First-principles data

Si(CH$_3$)$_2$(CHCH$_2$)* → Si(CH$_3$)(CHCH$_2$)* + CH$_3$* on the Al/Cu-terminated η2-CuAl(001) surface, indexed with b < c < a
functional: rev-vdW-DF2
remark: the saddle has no imaginary mode on a rigid slab; the surface itself rearranges
Si-C distance in the transition state (breaking bond): 3.54 Å
net Bader charge on the adsorbate in the transition state: -2.23 e
zero-point correction to the forward barrier: -0.07 eV